Simulation summary

Compound; Case; Theory; Remark; Result
Ru(0001) (clean surface); "HfCl4 adsorbed on a full inhibitor layer of butylsilane (bound by SiH3(nBu) → SiC4H10* + H2; 6.3 per nm²), less one molecule per cell,, 1.57 nm² supercell"; transition-state theory on optB88-vdW//r2SCAN+rVV10; "not checked against measurements; the reference layer relaxed to a lower form; with estimated vibrations"; "log10 of the rate constant of molecular desorption in s⁻¹ (150 °C) 11.5; log10 of the rate constant of molecular desorption in s⁻¹ (250 °C) 12.5; log10 of the rate constant of molecular desorption in s⁻¹ (350 °C) 13.1"
bare Co(0001); "bis(cyclopentadienyl)cobalt adsorbed on a full inhibitor layer of acetic acid (bound by AcOH → C2H3O2* + ½ H2; 6.8 per nm²), 1.47 nm² cell"; transition-state theory on optB88-vdW//r2SCAN+rVV10; "not checked against measurements; its electronic state is in doubt; with estimated vibrations"; log10 of the rate constant of molecular desorption in s⁻¹ (150 °C) 12.7
bare W(110); "HfCl4 adsorbed on a full inhibitor layer of octylphosphonic acid (bound by OctPO3H2 → PC8H18O3* + ½ H2; 5.4 per nm²), 1.48 nm² cell"; transition-state theory on optB88-vdW//r2SCAN+rVV10; "not checked against measurements; with estimated vibrations"; "log10 of the rate constant of molecular desorption in s⁻¹ (150 °C) 10.0; log10 of the rate constant of molecular desorption in s⁻¹ (250 °C) 11.3; log10 of the rate constant of molecular desorption in s⁻¹ (350 °C) 12.1"
Cu(111) (clean surface); "(2,4-dimethylpentadienyl)(ethylcyclopentadienyl)ruthenium adsorbed on a full inhibitor layer of 3-hexyne (bound by hexyne → C6H9* + ½ H2; 2.7 per nm²), 1.48 nm² supercell"; transition-state theory on optB88-vdW//r2SCAN+rVV10; "not checked against measurements; with estimated vibrations"; "log10 of the rate constant of molecular desorption in s⁻¹ (150 °C) 10.4; log10 of the rate constant of molecular desorption in s⁻¹ (250 °C) 12.0"